First-principles data

* Si: silicon with 3 O added, structure beed22: PBEsol E_rel (start = 0) -0.58 eV
* HfO2: polar orthorhombic HfO2 with 1 N, 1 Zr and 3 H added, and 1 Hf and 1 O removed, in charge state +2, structure 7a690e: PBEsol E_rel (start = 0) 0.01 eV